| Crystal | Symmetry | System | Functional | Remark | Result |
|---|---|---|---|---|---|
| TaB2 | P6/mmm | Cu on Ta's site | RPBE on r2SCAN geometries | not checked against measurements | solution energy of Cu relative to bulk Cu and bulk Ta 2.01 eV |
| amorphous indium zinc oxide with an atomic In:Zn ratio of 1:3 | - | In atom (with a share of the trapped electrons; neighbours O at 2.14, 2.20, 2.20, 2.23 and 2.31 Å; nearest metal Zn at 3.02 Å; 4.45 Å from the defect) at interstitial H (charge -1; as a hydroxyl; nearest metals Zn at 2.3 Å, Zn at 2.4 Å, In at 2.7 Å, Zn at 2.7 Å and Zn at 2.8 Å) | r2SCAN ΔSCF | not checked against measurements; a learned potential made the glass; it may ionize in a larger cell; metals trap two of the electrons, and in HSE06 such forms are almost never as stable as charge +1; without the cell's charged background, about 0.2 eV higher per unit of positive charge | In 3d XPS binding energy shift vs. the mean over In atoms in the defect-free film -0.18 eV |
| MgAl2O4 in non-crystalline form | - | reaction Mg-O + H2O → Mg-OH + H-O of one molecule with one Mg-O bond, single typical site, bond length 2.2 Å, first shell of target Mg: 5 O, of leaving O: 2 Al and 2 Mg, angles to the bond at O: 90°, 95°, 106° | r2SCAN on r2SCAN+rVV10 geometries | the same calculation in r2SCAN+rVV10 missed its lab check on reaction energies; a learned potential made the glass; other bonds change too; the search is unsure in glasses with a metal | reaction energy ΔE referenced to the isolated molecule and the bare glass, negative if favorable 0.52 eV |
| oxygen vacancy near the a-Al2O3/a-InGaZnO4 interface | - | site with 1 Al, 1 Ga and 1 In neighbors in amorphous InGaZnO4, 0.7 Å away from interface 2, electron chemical potential at the a-InGaZnO4 VBM, with respect to O2 molecules | r²SCAN | one site in one model; not converged with the cell's size; a lower structure may be missing; not checked against measurements | defect formation energy E_f for q = +2 0.86 eV |